Within PBEsol, In3VO4 in Imm2 (remark: without LO-TO splitting) is found to have a highest phonon wavenumber at q = 0 (without LO–TO splitting) of 798 cm^-1. Within PET-OMAD-S (machine-learned potential), tetragonal AgBiSiSe4 in I-4 (remark: without LO-TO splitting) is found to have a highest phonon wavenumber at q = 0 (without LO–TO splitting) of 393 cm^-1. trigonal ordered In0.75Ga0.125Al0.125N in P3m1 was studied in PET-OMat-S (machine-learned potential) (remark: without LO-TO splitting), where its highest phonon wavenumber at q = 0 (without LO–TO splitting) equals 644 cm^-1. Within rev-vdW-DF2, rhombohedral Sb4Se3 in R-3m (remark: without LO-TO splitting) is found to have a highest phonon wavenumber at q = 0 (without LO–TO splitting) of 187 cm^-1. Pd4Ni in I4/mmm was studied in PET-OMat-S (machine-learned potential) (remark: without LO-TO splitting), where its highest phonon wavenumber at q = 0 (without LO–TO splitting) equals 230 cm^-1. Within PBEsol, cubic MnNi7 in Im-3m (remark: without LO-TO splitting) is found to have a highest phonon wavenumber at q = 0 (without LO–TO splitting) of 300 cm^-1. Within HSE06, tetragonal Pt5CdSi in P4/mmm (remark: without LO-TO splitting) is found to have a highest phonon wavenumber at q = 0 (without LO–TO splitting) of 368 cm^-1. Within PET-OMat-S+D3(BJ) (machine-learned potential), hexagonal ordered GaTe0.5Se0.5 in P6_3mc ((0001) biaxial strain, ε = +1.6%) (remark: without LO-TO splitting) is found to have a highest phonon wavenumber at q = 0 (without LO–TO splitting) of 280 cm^-1. Within PBEsol, tetragonal TiFe2In in P4/mmm (remark: without LO-TO splitting) is found to have a highest phonon wavenumber at q = 0 (without LO–TO splitting) of 289 cm^-1. Within PBEsol, monoclinic ordered ZnGa0.5Al0.5 in C2/m (remark: without LO-TO splitting) is found to have a highest phonon wavenumber at q = 0 (without LO–TO splitting) of 256 cm^-1. Within PET-MAD-S 1.6 (machine-learned potential), monoclinic BaMg2Si2O7 in C2/c (under biaxial strain of +4.5% in the (001) plane, other dimensions fixed) (remark: without LO-TO splitting) is found to have a highest phonon wavenumber at q = 0 (without LO–TO splitting) of 1021 cm^-1. tetragonal Ni5FeCo4 in P4/mmm was studied in PBEsol (remark: without LO-TO splitting), where its highest phonon wavenumber at q = 0 (without LO–TO splitting) equals 256 cm^-1.